Simulation summary

r2SCAN+rVV10 predicts that rhombohedral dilead trioxide [R-3] has a Pb-projected ⟨ωph⟩ of 109 cm-1 and an O-projected ⟨ωph⟩ of 352 cm-1. r2SCAN predicts that monoclinic Bi2O2(SO4) [C2/c] has a Bi-projected ⟨ωph⟩ of 96 cm-1, a S-projected ⟨ωph⟩ of 673 cm-1 and an O-projected ⟨ωph⟩ of 443 cm-1. r2SCAN gives orthorhombic La2ScSbO7 [Imma] a La-projected ⟨ωph⟩ of 135 cm-1, a Sc-projected ⟨ωph⟩ of 269 cm-1, a Sb-projected ⟨ωph⟩ of 240 cm-1 and an O-projected ⟨ωph⟩ of 408 cm-1. r2SCAN+rVV10 gives monoclinic FeNbS5 [P2_1/m] an arithmetic mean of the phonon frequencies of 238 cm-1, a Debye temperature from the mean lattice vibrational frequency of 457 K, a max. phononic bandgap width of 122 cm-1, a phonon zero-point energy EZP of 44.3 meV per atom and a specific heat at constant volume at 298 K of 0.499 J/g·K. r2SCAN+rVV10 predicts that Cu(HSeO3)2·2H2O [P21/c] has a Cu-projected ⟨ωph⟩ of 201 cm-1, a H-projected ⟨ωph⟩ of 1662 cm-1, a Se-projected ⟨ωph⟩ of 250 cm-1 and an O-projected ⟨ωph⟩ of 422 cm-1. r2SCAN gives orthorhombic U2ZrS5 [Pnma] a U-projected ⟨ωph⟩ of 84 cm-1, a Zr-projected ⟨ωph⟩ of 161 cm-1 and a S-projected ⟨ωph⟩ of 239 cm-1. r2SCAN predicts that Ba2BiCmO6 [P21/c] has a Ba-projected ⟨ωph⟩ of 92 cm-1, a Bi-projected ⟨ωph⟩ of 163 cm-1, a mean vibrational frequency of the curium atoms of 113 cm-1 and an O-projected ⟨ωph⟩ of 328 cm-1. r2SCAN gives O3-NaRhO2 a Na-projected ⟨ωph⟩ of 224 cm-1, a Rh-projected ⟨ωph⟩ of 254 cm-1 and an O-projected ⟨ωph⟩ of 469 cm-1.